{"compound": "IrGa₂", "space_group": "Fddd", "method": "r2SCAN+rVV10", "net spin moment [μ_B/atom]": 0.00}
{"compound": "Ga₂VO₄", "space_group": "Imma", "method": "r2SCANh", "largest atomic magnetic moment [μB]": 2.15, "magnetisation μ0M [T]": 0.00}
{"compound": "Sc₄AlN₃", "space_group": "P6₃/mmc", "method": "DFT-r2SCAN", "lowest principal value of ρe-ph at 300 K from r2SCAN with any correction for spin-orbit interaction [μΩ-cm]": 18.51}
{"compound": "pyrochlore Hg₂Ni₂OF₆", "method": "DFT-HSE06", "frequency of the highest optical mode at Γ calculated with the HSE06 hybrid functional, neglecting LO–TO splitting [cm-1]": 507, "Raman scattering efficiency of the strongest peak above 50 cm⁻¹ (HSE06) [10⁻⁹ per cm and steradian]": 223.8, "total Raman scattering efficiency above 50 cm⁻¹ (HSE06, LO modes excluded) [10⁻⁹ per cm and steradian]": 303.2, "fraction of the total integrated Raman intensity in the strongest peak (HSE06) [%]": 74, "dominant Raman peak frequency from the HSE06 hybrid functional [cm-1]": 184}
{"compound": "Ga4As3P", "space_group": "P-43m", "method": "r2SCAN+rVV10", "bulk modulus [GPa]": 79}
{"compound": "ThOs2Al2B", "space_group": "P4/mmm", "method": "DFT-r2SCAN", "E_form [eV per atom]": -0.58}
{"compound": "CuSbS₃", "space_group": "R-3", "method": "DD-RSH-CAM with spin-orbit coupling", "offset of the lowest direct gap above the band gap calculated with DD-RSH-CAM [eV]": 0.06}
{"compound": "Ni3Cu4Zn", "space_group": "P4mm", "method": "r2SCAN, from the Fermi surface", "mean plasma frequency [eV]": 4.90}
{"compound": "MgMnFeTaO₆", "space_group": "R3", "method": "r2SCAN+U", "shear modulus [GPa]": 78, "Young's modulus of elasticity [GPa]": 203}
{"compound": "Na₄IrO₅", "space_group": "I4", "method": "DFT-r2SCAN", "E_form [eV per atom]": -1.40}
{"compound": "chalcopyrite CuGaSe₂", "lab value": "band gap 1.67 eV (chalcopyrite, direct)", "method": "r2SCAN+rVV10", "computed band gap Eg [eV]": 0.60}
{"compound": "TiP-type HfAs", "method": "DFT-r2SCAN", "computed band gap Eg [eV]": 0.00}
{"compound": "Ba₅SrO₆", "space_group": "C2/m", "method": "DFT-HSE06", "E_form [eV per atom]": -2.58}
{"compound": "chalcopyrite AgGaTe₂", "method": "Meep, on r2SCAN with the gap of HSE06", "metalens zone efficiency at 365 nm [%]": 12.2}
{"compound": "Cu2ZnSiTe2S2", "space_group": "C2", "method": "DFT-r2SCAN", "lattice contribution to the thermal conductivity along a at 300 K (Boltzmann transport, r2SCAN functional) [W/m·K]": 5.58, "lattice contribution to the thermal conductivity along b at 300 K (Boltzmann transport, r2SCAN meta-GGA) [W/m·K]": 5.75, "κph ∥ c (300 K, BTE, r2SCAN) [W/m·K]": 5.88, "phonon mean free path at which the normalized cumulative κL reaches 0.5 (BTE with r2SCAN, T = 300 K) [nm]": 113.5, "r2SCAN-BTE orientationally averaged lattice thermal conductivity at 300 K in the isotopically pure limit [W/m·K]": 5.84, "four-phonon scattering fraction for heat-carrying modes at 300 K from the Boltzmann transport equation with r2SCAN [%]": 12.1}
{"compound": "Y₅NiS₄", "space_group": "C2/m", "method": "DFT-r2SCAN", "r2SCAN square-wire resistivity ρ (w = 8 nm, T = 300 K, any SOC correction included) [μΩ-cm]": 98.1, "Drude relaxation time at 300 K (r2SCAN, with any spin-orbit correction) [fs]": 8.8, "phonon contribution to the resistivity at 77 K from Ziman's formula with the r2SCAN functional and any spin-orbit coupling (SOC) correction [μΩ-cm]": 14.55, "plasma energy ħω_p (r2SCAN) [eV]": 2.55, "(1/ρ)(dρ/dT) of the phonon-limited resistivity at 300 K in r2SCAN with any SOC correction [% per K]": 0.359, "r2SCAN electrical resistivity anisotropy ratio (max/min, including any SOC correction)": 2.72}